First-principles data

[harmonic transition-state theory on r2SCAN+rVV10//rev-vdW-DF2] reaction SiH2I2* → SiHI2* + H* on Si-terminated CoSi2(111) precovered with 4.0 (Cp) per nm², in-plane cell area 1.49 nm² (remark: the same calculation in rev-vdW-DF2 missed its lab check on clean surfaces' barriers; the layer rearranges into a higher form than its reference, and a lower one may exist): log10 k_b (s⁻¹ per site, unit coverages) at 300 °C = 8.2